Relaxed structures from a DFT study of these cases:
- a 2-atom Mg cluster on bare wurtzite ZnO(10-10)
- a single Mg adatom on bare wurtzite ZnO(10-10)
- a 3-atom Mg cluster on bare wurtzite ZnO(10-10)
- a 4-atom Mg cluster on bare wurtzite ZnO(10-10)

They can include metastable forms and reference structures, such as a clean host or a free molecule. Learned potentials proposed many of the starting structures, and made any amorphous part.

A slab (Mg4O64Zn64), relaxed in rev-vdW-DF2 with the first 64 atoms held:
132
Lattice="12.9027 0 0 0 10.3924 0 0 0 27.8" pbc="T T F"
O 1.607 1.972 2
O 4.833 1.972 2
O 8.059 1.972 2
O 11.284 1.972 2
O 1.607 7.168 2
O 4.833 7.168 2
O 8.059 7.168 2
O 11.284 7.168 2
Zn 1.607 0.163 2.344
Zn 4.833 0.163 2.344
Zn 8.059 0.163 2.344
Zn 11.284 0.163 2.344
Zn 1.607 5.359 2.344
Zn 4.833 5.359 2.344
Zn 8.059 5.359 2.344
Zn 11.284 5.359 2.344
Zn 3.22 2.578 2.815
Zn 6.446 2.578 2.815
Zn 9.671 2.578 2.815
Zn 12.897 2.578 2.815
Zn 3.22 7.774 2.815
Zn 6.446 7.774 2.815
Zn 9.671 7.774 2.815
Zn 12.897 7.774 2.815
O 3.22 4.541 2.964
O 6.446 4.541 2.964
O 9.671 4.541 2.964
O 12.897 4.541 2.964
O 3.22 9.737 2.964
O 6.446 9.737 2.964
O 9.671 9.737 2.964
O 12.897 9.737 2.964
O 3.22 1.941 4.765
O 6.446 1.941 4.765
O 9.671 1.941 4.765
O 12.897 1.941 4.765
O 3.22 7.137 4.765
O 6.446 7.137 4.765
O 9.671 7.137 4.765
O 12.897 7.137 4.765
Zn 3.22 5.179 4.878
Zn 6.446 5.179 4.878
Zn 9.671 5.179 4.878
Zn 12.897 5.179 4.878
Zn 3.22 10.376 4.878
Zn 6.446 10.376 4.878
Zn 9.671 10.376 4.878
Zn 12.897 10.376 4.878
Zn 1.607 2.556 5.675
Zn 4.833 2.556 5.675
Zn 8.059 2.556 5.675
Zn 11.284 2.556 5.675
Zn 1.607 7.752 5.675
Zn 4.833 7.752 5.675
Zn 8.059 7.752 5.675
Zn 11.284 7.752 5.675
O 1.607 4.53 5.758
O 4.833 4.53 5.758
O 8.059 4.53 5.758
O 11.284 4.53 5.758
O 1.607 9.726 5.758
O 4.833 9.726 5.758
O 8.059 9.726 5.758
O 11.284 9.726 5.758
O 4.851 1.942 7.62
O 8.015 1.915 7.571
O 11.296 1.939 7.588
O 1.613 1.962 7.612
Zn 7.988 5.177 7.612
Zn 11.329 5.178 7.612
O 1.625 7.136 7.599
O 4.864 7.148 7.629
O 8.055 7.154 7.599
O 11.272 7.151 7.581
Zn 1.663 10.368 7.635
Zn 11.272 10.356 7.621
Zn 1.618 5.148 7.684
Zn 4.84 5.151 7.69
Zn 4.822 10.341 7.696
Zn 8.013 10.329 7.656
O 9.666 4.469 8.404
Zn 9.633 2.484 8.497
Zn 3.24 2.569 8.545
Zn 12.889 2.618 8.5
Zn 12.888 7.735 8.515
Zn 3.235 7.776 8.531
Zn 9.669 7.787 8.538
O 0.013 9.727 8.521
Zn 6.473 2.577 8.594
Zn 6.484 7.742 8.622
O 9.667 9.762 8.606
O 3.222 4.55 8.667
O 6.462 4.568 8.691
O 12.875 4.585 8.679
O 6.435 9.73 8.677
O 3.197 9.759 8.72
Zn 9.607 5.146 10.155
Zn 12.887 0.045 10.304
O 9.637 1.962 10.427
O 9.694 7.118 10.418
O 12.855 7.184 10.444
O 3.197 1.933 10.516
O 6.517 1.976 10.525
O 12.865 2.014 10.48
O 3.239 7.192 10.503
Zn 9.707 10.366 10.487
Zn 3.229 5.195 10.631
Zn 12.83 5.217 10.635
O 6.56 7.16 10.583
Zn 6.435 10.383 10.585
Zn 6.507 5.161 10.666
Zn 3.161 10.352 10.708
Zn 4.86 2.739 11.138
Zn 1.607 2.822 11.131
Zn 11.213 2.778 11.148
Zn 1.59 7.898 11.165
Zn 4.907 7.946 11.161
O 11.362 9.806 11.427
O 1.56 4.646 11.488
O 4.856 4.578 11.477
O 8.229 4.59 11.516
O 11.093 4.659 11.544
Zn 11.257 7.76 11.465
O 8.104 9.748 11.516
O 4.822 9.785 11.518
Zn 8.108 2.601 11.634
Zn 8.179 7.776 11.597
O 1.393 9.777 11.64
Mg 9.6 5.466 12.672
Mg 12.685 9.631 12.895
Mg 8.393 0.325 13.211
Mg 10.072 8.391 14.058

A slab (Mg4O64Zn64), relaxed in PBEsol with the first 64 atoms held:
132
Lattice="12.9027 0 0 0 10.3924 0 0 0 27.8" pbc="T T F"
O 1.607 1.972 2
O 4.833 1.972 2
O 8.059 1.972 2
O 11.284 1.972 2
O 1.607 7.168 2
O 4.833 7.168 2
O 8.059 7.168 2
O 11.284 7.168 2
Zn 1.607 0.163 2.344
Zn 4.833 0.163 2.344
Zn 8.059 0.163 2.344
Zn 11.284 0.163 2.344
Zn 1.607 5.359 2.344
Zn 4.833 5.359 2.344
Zn 8.059 5.359 2.344
Zn 11.284 5.359 2.344
Zn 3.22 2.578 2.815
Zn 6.446 2.578 2.815
Zn 9.671 2.578 2.815
Zn 12.897 2.578 2.815
Zn 3.22 7.774 2.815
Zn 6.446 7.774 2.815
Zn 9.671 7.774 2.815
Zn 12.897 7.774 2.815
O 3.22 4.541 2.964
O 6.446 4.541 2.964
O 9.671 4.541 2.964
O 12.897 4.541 2.964
O 3.22 9.737 2.964
O 6.446 9.737 2.964
O 9.671 9.737 2.964
O 12.897 9.737 2.964
O 3.22 1.941 4.765
O 6.446 1.941 4.765
O 9.671 1.941 4.765
O 12.897 1.941 4.765
O 3.22 7.137 4.765
O 6.446 7.137 4.765
O 9.671 7.137 4.765
O 12.897 7.137 4.765
Zn 3.22 5.179 4.878
Zn 6.446 5.179 4.878
Zn 9.671 5.179 4.878
Zn 12.897 5.179 4.878
Zn 3.22 10.376 4.878
Zn 6.446 10.376 4.878
Zn 9.671 10.376 4.878
Zn 12.897 10.376 4.878
Zn 1.607 2.556 5.675
Zn 4.833 2.556 5.675
Zn 8.059 2.556 5.675
Zn 11.284 2.556 5.675
Zn 1.607 7.752 5.675
Zn 4.833 7.752 5.675
Zn 8.059 7.752 5.675
Zn 11.284 7.752 5.675
O 1.607 4.53 5.758
O 4.833 4.53 5.758
O 8.059 4.53 5.758
O 11.284 4.53 5.758
O 1.607 9.726 5.758
O 4.833 9.726 5.758
O 8.059 9.726 5.758
O 11.284 9.726 5.758
O 1.607 1.941 7.569
O 11.285 1.941 7.57
O 4.813 1.952 7.594
O 8.079 1.952 7.594
Zn 1.659 5.17 7.599
Zn 11.232 5.17 7.599
O 1.618 7.146 7.573
O 4.845 7.12 7.568
O 8.047 7.12 7.569
O 11.273 7.146 7.573
Zn 1.618 10.375 7.618
Zn 4.848 10.37 7.638
Zn 8.044 10.37 7.638
Zn 11.273 10.375 7.618
Zn 4.836 5.136 7.658
Zn 8.055 5.136 7.658
O 12.897 4.518 8.4
Zn 3.245 7.767 8.447
Zn 9.647 7.767 8.447
Zn 12.897 7.811 8.393
Zn 12.897 2.546 8.509
Zn 3.183 2.598 8.507
Zn 6.446 2.576 8.473
Zn 9.708 2.598 8.508
Zn 6.446 7.783 8.46
O 6.446 4.542 8.603
O 3.207 4.566 8.618
O 9.685 4.566 8.619
O 3.216 9.736 8.576
O 9.676 9.736 8.576
O 6.446 9.75 8.613
O 12.897 9.764 8.588
Zn 12.897 5.155 10.174
O 12.897 7.136 10.33
Zn 3.267 0.051 10.424
Zn 9.624 0.051 10.424
Zn 12.897 0.091 10.42
O 3.153 2.008 10.437
O 6.446 1.954 10.419
O 9.739 2.008 10.437
O 12.897 2.037 10.421
O 3.238 7.124 10.383
O 9.654 7.124 10.383
O 6.446 7.153 10.397
Zn 3.172 5.143 10.561
Zn 9.72 5.143 10.562
Zn 6.446 5.177 10.553
Zn 6.446 10.384 10.573
Zn 1.617 7.918 10.916
Zn 11.274 7.918 10.916
Zn 4.818 2.785 11.001
Zn 8.073 2.785 11.001
Zn 4.837 7.99 10.983
Zn 8.055 7.99 10.983
O 4.808 4.598 11.382
O 8.083 4.598 11.382
O 1.462 4.657 11.427
O 11.43 4.657 11.427
O 1.607 9.741 11.391
O 11.284 9.742 11.391
O 4.791 9.797 11.402
O 8.1 9.796 11.402
Zn 1.589 2.651 11.5
Zn 11.303 2.65 11.5
Mg 12.897 4.645 12.758
Mg 1.678 0.318 13.057
Mg 11.214 0.317 13.058
Mg 12.896 2.297 14.301

A slab (Mg4O64Zn64), relaxed in rev-vdW-DF2 with the first 64 atoms held:
132
Lattice="12.9027 0 0 0 10.3924 0 0 0 27.8" pbc="T T F"
O 1.607 1.972 2
O 4.833 1.972 2
O 8.059 1.972 2
O 11.284 1.972 2
O 1.607 7.168 2
O 4.833 7.168 2
O 8.059 7.168 2
O 11.284 7.168 2
Zn 1.607 0.163 2.344
Zn 4.833 0.163 2.344
Zn 8.059 0.163 2.344
Zn 11.284 0.163 2.344
Zn 1.607 5.359 2.344
Zn 4.833 5.359 2.344
Zn 8.059 5.359 2.344
Zn 11.284 5.359 2.344
Zn 3.22 2.578 2.815
Zn 6.446 2.578 2.815
Zn 9.671 2.578 2.815
Zn 12.897 2.578 2.815
Zn 3.22 7.774 2.815
Zn 6.446 7.774 2.815
Zn 9.671 7.774 2.815
Zn 12.897 7.774 2.815
O 3.22 4.541 2.964
O 6.446 4.541 2.964
O 9.671 4.541 2.964
O 12.897 4.541 2.964
O 3.22 9.737 2.964
O 6.446 9.737 2.964
O 9.671 9.737 2.964
O 12.897 9.737 2.964
O 3.22 1.941 4.765
O 6.446 1.941 4.765
O 9.671 1.941 4.765
O 12.897 1.941 4.765
O 3.22 7.137 4.765
O 6.446 7.137 4.765
O 9.671 7.137 4.765
O 12.897 7.137 4.765
Zn 3.22 5.179 4.878
Zn 6.446 5.179 4.878
Zn 9.671 5.179 4.878
Zn 12.897 5.179 4.878
Zn 3.22 10.376 4.878
Zn 6.446 10.376 4.878
Zn 9.671 10.376 4.878
Zn 12.897 10.376 4.878
Zn 1.607 2.556 5.675
Zn 4.833 2.556 5.675
Zn 8.059 2.556 5.675
Zn 11.284 2.556 5.675
Zn 1.607 7.752 5.675
Zn 4.833 7.752 5.675
Zn 8.059 7.752 5.675
Zn 11.284 7.752 5.675
O 1.607 4.53 5.758
O 4.833 4.53 5.758
O 8.059 4.53 5.758
O 11.284 4.53 5.758
O 1.607 9.726 5.758
O 4.833 9.726 5.758
O 8.059 9.726 5.758
O 11.284 9.726 5.758
O 1.604 1.94 7.59
O 11.287 1.94 7.59
O 4.813 1.952 7.615
O 8.078 1.952 7.614
Zn 1.656 5.157 7.624
Zn 11.236 5.157 7.624
O 1.617 7.145 7.59
O 4.844 7.122 7.59
O 8.047 7.122 7.59
O 11.274 7.145 7.59
Zn 1.616 10.362 7.645
Zn 11.275 10.362 7.645
Zn 4.836 5.126 7.685
Zn 8.055 5.127 7.685
Zn 4.846 10.358 7.665
Zn 8.045 10.358 7.666
Zn 6.446 2.56 8.533
O 12.897 4.514 8.465
Zn 3.241 7.747 8.506
Zn 9.65 7.748 8.507
Zn 6.446 7.769 8.52
Zn 12.897 7.791 8.456
Zn 12.897 2.526 8.575
Zn 3.182 2.584 8.561
Zn 9.709 2.584 8.561
O 3.214 9.731 8.632
O 9.678 9.731 8.633
O 6.446 4.54 8.662
O 3.205 4.566 8.677
O 9.687 4.566 8.677
O 6.446 9.749 8.672
O 12.897 9.76 8.652
Zn 12.897 5.115 10.265
O 12.897 7.12 10.399
Zn 3.259 0.028 10.499
Zn 9.633 0.028 10.501
Zn 12.897 0.073 10.506
O 6.446 1.947 10.494
O 3.151 1.997 10.5
O 9.739 1.997 10.498
O 12.897 2.032 10.507
O 3.233 7.118 10.456
O 6.446 7.147 10.473
O 9.659 7.118 10.457
Zn 3.167 5.124 10.644
Zn 9.724 5.125 10.644
Zn 6.446 5.159 10.632
Zn 6.446 10.367 10.656
Zn 4.813 2.752 11.149
Zn 8.078 2.752 11.149
Zn 1.609 7.884 11.072
Zn 11.282 7.885 11.073
Zn 4.833 7.957 11.133
Zn 8.058 7.957 11.133
O 4.806 4.586 11.498
O 8.085 4.586 11.498
O 1.603 9.73 11.524
O 11.29 9.731 11.525
O 4.785 9.787 11.517
O 8.106 9.787 11.517
Zn 1.597 2.616 11.632
Zn 11.294 2.616 11.632
O 1.458 4.646 11.554
O 11.433 4.646 11.554
Mg 12.896 4.656 12.901
Mg 1.723 0.293 13.208
Mg 11.174 0.296 13.209
Mg 0.002 2.287 14.468
